When a neutral Pd-on-Te antisite in Pd7Te (space group Fm-3m) (32-atom cell, Te-rich) is calculated with SG4, the ΔEf is 1.20 eV.

When a neutral W-on-Al antisite (W_{Al}) (next to 6 Al and 6 V) in Al2C2V3W (space group No. 156) (relative to the pure elements, supercell of 32 atoms) is calculated with DFT-PBEsol, the ΔEf is 1.57 eV.